Computed values

Calculations on Gd2Ni12P7 (P-6) with r2SCAN yield a formation energy from the elements of -0.8 eV per atom.
With r²SCAN+rVV10, we obtain for trigonal RbBiSnBr₆ (P312, No. 149) an E_above_hull of 44 meV per atom, a cohesive energy per atom of 2.82 eV per atom, a density of 4.23 g/cc and a formation energy E_f calculated with spin–orbit coupling (SOC) of -1.021 eV per atom.